First-principles data

| Formula | Space group | Case | Functional | EA [eV] |
|---|---|---|---|---|
| (110) CrVO4 surface | I4_1md, no. 109 | film thickness 9.1 Å | GGA-PBE | 5.99 |